Calculated properties

BaSrGeS4 (P21/m), -2.4% uniaxial strain along [100]
functional: B1WC
computed minimum direct energy gap: 3.721 eV

Al3 O14 Si2 Ta1 Zn3 (P321)
functional: DFT (LDA)
computed minimum direct energy gap: 3.600 eV